monoclinic Sn$_{3}$PtS$_{5}$Se$_{3}$ (Pm), nitrogen replacing sulfur (site 1 of 5), 1 in 10; LDA (remark: doubtful: the moment doesn't fit the electron count, so bands are partly filled on this k-mesh); total magnetization of the cell 0.875 Bohr magnetons; maximum local spin moment 0.652 Bohr magnetons
LaPt4Zn2Al (R-3m), (10-10) surface, 4.9 Å film; r2SCAN; surface energy σ 1.37 J m⁻²
LiBa2CuP2 (P-6m2); WC; orientationally averaged effective hole mass (harmonic average) 0.189 m_0
(11$\bar{2}$0) rhombohedral Sr$_{2}$FeAuO$_{6}$ surface (R$\bar{3}$), 8.4 Å film; r2SCAN (remark: not the ground state); magnetization M 0.30 Bohr magnetons per atom
orthorhombic BeGePAs (I2$_{1}$2$_{1}$2$_{1}$), neutral phosphorus vacancy, 64-atom cell, from the pure elements; HSE06 (remark: doubtful: it includes the strain energy of another functional's geometry); energy of formation 2.98 eV
tetragonal ScAsTe (P4/nmm); r2SCAN; unit cell dimension a 3.907 Å; unit-cell parameter c 8.791 Å
tetragonal Ti$_{3}$Ir$_{4}$In (P4/mmm), neutral titanium vacancy (site 3 of 3), 32-atom cell; HSE06; density of states within about 0.4 eV of the Fermi energy 0.316 states/eV per atom
(110) orthorhombic GaAlNP surface (Pmc2$_{1}$), 15.2 Å film; PBEsol; calculated band gap E$_{g}$ 0.93 eV
tetragonal MgPt$_{8}$ (I4/mmm); PBEsol; bulk modulus 254 GPa
cubic MgScCuZn (F$\bar{4}$3m); v2-sregTM; calculated band gap E$_{g}$ 0.00 eV
W4AlSe8 (F-43m), Cl substituting for Se (4-fold site), 1 in 16; GFN1-xTB (tight binding); density of states within about 0.4 eV of the Fermi energy 0.559 states/eV per atom
tetragonal FrTl$_{2}$Cl$_{3}$ (I4/mmm), neutral chlorine vacancy (next to 1 Fr and 5 Tl), 30-atom cell, from the pure elements; PBEsol; energy of formation 3.22 eV